Crystal & Case & Method & Remark & Emission bandwidth at 0 K for electron capture by a center of charge 0 [eV] \\
\hline
m-HfO2 & carbon dopant on an oxygen site adjacent to an interstitial hydrogen atom, on the O site with 4 Hf neighbours at a mean 2.20 Å, net spin 1 μB at charge 0 and 0 μB at charge -1, in a metastable form at charge 0 & DD-r2SCAN & one charge is never the lowest (negative U); such values missed their lab check & 0.53 \\